α-quartz silica, zirconium-for-silicon substitution, charge -1, spin 1/2, about C2 symmetry, nucleus: O with 1 Si at 1.58 Å and 1 Zr at 2.02 Å, 2.02 Å from the atom with the most spin, mean of 2 alike by DD-PBE0 on HSE06 geometries (remark: a lower, rearranged state exists) -> isotropic hyperfine parameter a for ¹⁷O 1.23 MHz, axial component of the ¹⁷O hyperfine tensor, (A∥ − A<sub>iso</sub>)/2 -4.02 MHz, ¹⁷O NQCC -2.67 MHz, net spin within the atom's Voronoi cell 0.047 electrons
initially bare anatase TiO2(101), after replacing 2.6 O per nm² by 2 F each, 1.16 nm² cell by RPBE//r2SCAN+rVV10 -> ΔE<sub>vac</sub> vs. the unmodified surface (referenced to the potential deep in the slab) 1.01 eV
beta-gallium oxide, tin-for-gallium substitution complexed with hydrogen at an interstitial site, charge 0, at a 6-fold site of Ga, Cs symmetry, local vibrational mode: the 2nd highest of 3 by DFT (r2SCAN) -> harm. freq. 1530 cm⁻¹, ω<sub>harm</sub> (defect H → D) 1100 cm⁻¹
gaseous In(vinyl)2, name: divinylindium by ωB97M-V//ωB97X-D3(BJ) -> RMS radius of the excess-electron orbital in the relaxed anion 2.1 angstrom
oxygen vacancy (V_O) in the vicinity of the HfO<sub>2</sub>/Ge(001) interface, 5.8 Å from the lower Ge(001) interface (interface 2) into the amorphous HfO<sub>2</sub>, bonded to 4 Hf atoms by hybrid DFT (HSE06) (remark: one site in one model; shallow levels aren't counted; includes a wider rearrangement of the stack; a lower structure may be missing) -> charge state of lowest formation energy over the whole Ge band gap 2 e
amorphous InGaZnO<sub>4</sub> with a low mass density of 5.53 g cm⁻³, Zn atom (bonded to 4 O; to 5 O without the defect; 2.66 Å from the defect) at an O vacancy holding one H (charge -1; as H on metal; the missing O was bonded to 1 In, 1 Ga and 2 Zn; nearest metals Ga at 1.9 Å, Zn at 2.0 Å, In at 2.2 Å, Zn at 2.7 Å and Ga at 3.5 Å) by HSE06 on r2SCAN geometries (remark: such values missed their lab check; a learned potential made the glass; it may ionize in a larger cell; metals trap two of the electrons, and in HSE06 such forms are almost never as stable as charge +1) -> C_Q(⁶⁷Zn) -16.1 MHz
zincblende SiGe, vanadium at an interstitial site, ordered-alloy cell, spin magnetization 4 μB with defect charge +1 and 3 μB with defect charge 0, defect charge 0 taken in a metastable atomic arrangement by DD-r2SCAN (remark: a lower electronic state was found; from an extrapolated curve; such values missed their lab check) -> structural relaxation energy of the q = 0 state from the atomic positions of the q = +1 state 0.04 eV, electron–phonon coupling strength (Huang–Rhys factor) in charge state 0, from the geometry of charge state +1 2.3
molybdenum disilicide [I4/mmm], decohesion between adjacent (100) planes, C11b phase, stepped cut in a 3.20 Å × 15.63 Å simulation cell by RPBE on rescaled r2SCAN geometries (remark: not checked against measurements) -> work of cleavage into two relaxed surfaces with the energetically most favourable structure found at the r2SCAN level 4.66 J/m^2
amorphous InZnO_x (In/Zn = 1/5), Zn atom (bonded to 4 O; 3.90 Å from the defect) (the lower in coupling of 2 such) at interstitial H (charge -1; as H on metal; nearest metals Zn at 1.6 Å, Zn at 1.7 Å, Zn at 2.4 Å, Zn at 2.6 Å and Zn at 3.1 Å) by LAK on r2SCAN geometries (remark: such values missed their lab check; a learned potential made the glass; usually not the lowest form at this charge; the sign means little, as η is near 1) -> C_Q(⁶⁷Zn) -17.3 MHz
gas-phase dissociative ionization e⁻ + SiMe2(iBu) → SiMe(iBu) + CH3⁺ + 2 e⁻ by ωB97M-V//ωB97X-D3(BJ) (remark: not checked against measurements) -> thermochemical threshold at 0 K 12.30 eV
aqueous cleavage of the B-O bond of [B(OH)F2-OSiH3]⁻ (a cluster model of borosilicate glass) by HF, with 3 extra water molecules treated explicitly, 1 mol L⁻¹ etchant, via a dissociative pathway by ωB97M-V/SMD//B3LYP-D4 (remark: this method missed its lab check; the change with temperature is unreliable; rough, as its top isn't a saddle) -> activation free energy at 80 °C (largest rise from the reactants or any earlier minimum) 81.9 kJ mol⁻¹, per-bond log10 TST rate (rate in s⁻¹) for 1 M etchant at T = 80 °C 0.8
the gas-phase dissociative ionization e⁻ + InMe2(NSi2H6) → InMe2⁺ + NSi2H6 + 2 e⁻ by r2SCAN-D4//ωB97X-D3(BJ) (remark: not checked against measurements) -> thermochemical threshold at 0 K 9.32 eV
amorphous Al<sub>2</sub>O<sub>3</sub> surface bearing 7.2 OH groups per nm², reaction O-H* + Mo(NMe2)4 → O-Mo(NMe2)3* + HNMe2 (Mo(NMe2)4 = tetrakis(dimethylamido)molybdenum) at a full inhibitor layer of acetylacetone (enol) (bound by Hacac + OH* → C5H7O2* + H2O; 3.6 per nm²), supercell area 1.11 nm², p<sub>gas</sub> = 10 Pa by transition-state theory on r2SCAN+rVV10 (remark: not checked against measurements; a surface atom is drawn up, over an unknown barrier; an unconfirmed saddle; one patch of a glass that a learned potential made; the slab has a lower form; with estimated vibrations) -> Arrhenius activation energy for reaction from the adsorbed state (250 °C) 3.09 eV, log10 A (s⁻¹), reaction from the adsorbed state, 250 °C 9.4, lg(k/s⁻¹) for the reaction starting from the adsorbed state, 250 °C -20.4, log10 of the backward rate constant (s⁻¹) at 250 °C 2.4, decadic logarithm of the reaction probability per incident molecule at 250 °C -34.0
polar orthorhombic (Pca21) HfO2 with Ce on 6.25% of the cation sites, (111) film at -1% biaxial strain, one quasi-random Hf30Ce2O64 cell, lowest unconstrained path found for polarization reversal in 32 formula units by DFT (r2SCAN) (remark: not checked against measurements) -> ΔE<sub>sw</sub> (switching barrier) 44.4 meV per formula unit
oxygen vacancy (V_O) in the vicinity of the SiO<sub>2</sub>/Si(110) interface, a-SiO<sub>2</sub> side, 4.7 Å from interface 2, site with 2 Si nearest neighbors by TASK (remark: one site in one model; shallow levels aren't counted) -> charge state of lowest formation energy over the whole Si band gap 0.00 e
Mn diffusion along the coincidence interface of Cu(111) with Ti-terminated TiN(111), matched at 4:3 surface cells, rotated by 30°, TiN strained by -2.4% and -2.4% by RPBE (remark: the same calculation in r2SCAN missed its lab check; an idealized interface) -> energy of substitutional Mn relative to the lowest-energy Mn configuration there 0.00 eV, energy of substitutional Mn paired with an Cu-site vacancy, relative to the lowest-energy Mn state there 0.89 eV
short-circuited Ru(0001)/ZrO<sub>2</sub>(111)/Ru(0001) capacitor with a polar Pca2_1 film, 6 cation planes thick, hcp Ru strained to fit the film, abrupt single-domain model, polarization counted from cubic fluorite, polarized from bottom to top, with one O vacancy in the outermost layer at the top interface, one per 46 Å², neutral cell by RPBE on r2SCAN+rVV10 geometries (remark: not checked against measurements) -> defect formation energy of the vacancy (chemical potential from O<sub>2</sub> at 0 K, no correction applied) 3.32 eV
Cu (111), bare, reaction Hf(OiPr)4 → Hf(OiPr)3* + OiPr* (Hf(OiPr)4 = tetraisopropoxohafnium) at a full inhibitor layer of butanethiol (bound by BuSH → C4H9S* + ½ H2; 6.1 per nm²), 1.48 nm² supercell by optB88-vdW//r2SCAN+rVV10 (remark: not checked against measurements; a structure isn't fully relaxed; a surface atom is drawn up, over an unknown barrier; from a constrained structure, not a true saddle; its electronic state is in doubt) -> apparent activation energy relative to the separated reactants 3.05 eV, activation energy from the adsorbed state 4.08 eV, TS energy on the inhibited surface relative to that on the uninhibited surface, each at its best site 4.16 eV
bare W(110), reaction BuCN → C5H8N* + H* (by C-H scission; BuCN = pentanenitrile), 1.13 nm² cell by optB88-vdW//r2SCAN+rVV10 (remark: r2SCAN+rVV10 missed its lab check on barriers) -> activation energy from the adsorbed state 0.87 eV, apparent activation energy relative to the separated reactants -2.66 eV
amorphous Si<sub>3</sub>N<sub>4</sub> with surface densities of 4.3 NH<sub>2</sub> and 4.3 NH per nm², MoO2Cl2 adsorbed on a full inhibitor layer of trichloro(propyl)silane (bound by Si(nPr)Cl3 + H* → SiC3H7Cl2* + HCl; 2.6 per nm²), 1.16 nm² supercell by rev-vdW-DF2//r2SCAN+rVV10 (remark: not checked against measurements; one patch of a glass that a learned potential made; the slab has a lower form) -> ΔE<sub>ads</sub> for the molecularly adsorbed state (negative = stable) -0.45 eV
Co self-adatom on Co(0001) with 25 at.% Ta in the outermost layer by transition-state theory on RPBE (remark: not checked against measurements; the added element's arrangement is assumed; the prefactor is assumed, and may be tenfold off) -> rate constant k<sub>ex</sub>(25 °C) per path for exchange with a surface atom 1.6e-07 s⁻¹, rate constant k<sub>ex</sub>(100 °C) per path for exchange with a surface atom 0.0013 s⁻¹, rate constant k<sub>ex</sub>(250 °C) per path for exchange with a surface atom 34 s⁻¹, rate constant k<sub>ex</sub>(400 °C) per path for exchange with a surface atom 9800 s⁻¹
Hf(N(CH3)2)2(NH) adsorbed on Hf/N-terminated HfN(100) by rev-vdW-DF2 (remark: this method missed its lab check; the program warned about an electronic state) -> E<sub>f</sub> (vs. Hf(s), CH<sub>4</sub>(g), NH<sub>3</sub>(g), H<sub>2</sub>(g)) -0.36 eV
gas-phase reaction GeH3(NMe2) → GeH2(NMe2) + H by a collision-limit estimate on ωB97M-V//PBE0-D3(BJ) (remark: not checked against measurements) -> upper bound on log10(k∞/s⁻¹) at 200 °C -19.6, upper bound on log10(k∞/s⁻¹) at 300 °C -13.2, upper bound on log10(k∞/s⁻¹) at 400 °C -8.7
Zn/Ge co-substituted wurtzite AlN with cation-site fractions of 12.5% Zn and 12.5% Ge, stress-free, Al<sub>36</sub>Zn<sub>6</sub>Ge<sub>6</sub>N<sub>48</sub> SQS supercell, one configuration by DFT (LDA) -> open-circuit longitudinal sound velocity along the c axis 9.77 km/s
gas-phase dissociative electron attachment e⁻ + SiEtCl → SiEt⁻ + Cl by CCSD(T)//ωB97X-D3(BJ) (remark: not checked against measurements) -> thermochemical threshold at 0 K 3.61 eV
amorphous In-Ga-Zn oxide (In:Ga:Zn = 2:3:1), Ga atom (bonded to 5 O; to 4 O without the defect; 3.61 Å from the defect) at interstitial H (charge +1; as a hydroxyl; nearest metals Ga at 2.4 Å, Ga at 2.5 Å, Ga at 2.8 Å, Ga at 2.8 Å and In at 3.2 Å) by HSE06 on r2SCAN geometries (remark: such values missed their lab check; a learned potential made the glass) -> ⁷¹Ga C_Q -24.4 MHz
amorphous LaAlO3, reaction La-O + NH3 → La-NH2 + H-O of one molecule with one La-O bond, lowest found in a search over such bonds by rev-vdW-DF2 on r2SCAN+rVV10 geometries (remark: barely checked against measurements; a learned potential made the glass; probably about 0.2 eV too low, to judge by coupled cluster on molecules; the search is unsure in glasses with a metal; the attacked bond doesn't fully break) -> transition-state energy relative to the gas-phase molecule and pristine glass -0.26 eV
m-HfO<sub>2</sub> (space group P21/c) with substitutional Gd at 12.5% and Si at 6.25% of cation sites plus charge-compensating vacancies at 3.12% of O sites, stress-free, Hf<sub>26</sub>Gd<sub>4</sub>Si<sub>2</sub>O<sub>62</sub> SQS supercell, one configuration by hybrid DFT (HSE06) (remark: not checked against measurements) -> mean optical dielectric constant 4.04
InGaZnO<sub>4</sub> (space group R3m) doped with 3.1×10²¹ cm⁻³ Ge on 25% of the Ga sites, periodically doped crystal, Ga and Zn segregated by layer, neutral dopants, cell held at the pristine r2SCAN size and shape, no spin-orbit interaction by TASK on r2SCAN geometries (remark: the same calculation in HSE06 missed its lab check; the Fermi level is uncertain) -> E<sub>F</sub> − E<sub>VBM</sub> 4.275 eV, absorption-edge blueshift 1.613 eV
otherwise clean (110)-oriented AlAs surface, reaction Ga(CH3)2* → GaCH3* + CH3(g) (desorption of a radical) at a surface As atom, 1.36 nm² surface cell by r2SCAN+rVV10 (remark: not checked against measurements; includes a rearrangement of the surface) -> E<sub>desorption</sub> 2.67 eV
4H-silicon carbide, chromium-for-silicon substitution, 4H polytype, 1×10²⁰ cm⁻³ neutral defects on hexagonal Si sites, 2 unpaired electrons each, orientational average by PBEsol (partly with r2SCAN force constants) + T-matrix and Boltzmann transport (remark: the same calculation in r2SCAN missed its lab check; leaves out scattering by the defect's spin or reorientation; from a small supercell, whose images affect the defect strongly) -> LTC at 300 K with the defect modelled solely by its mass difference ΔM 296 W/m·K, κ<sub>lat</sub> at 300 K with the defect modeled as a pure force-constant perturbation 316 W/m·K
first intermediate in the aqueous cleavage of the Si-O bond of Si(OH)2-O in the ring Si(OH)2O(SiH2O)4 (a cluster model of SiO2) by water, 3 further explicit waters, in pure water, associative path; at this point: adduct by B3LYP-D4/C-PCM -> length of the Si–O bond to the leaving group 1.733 angstrom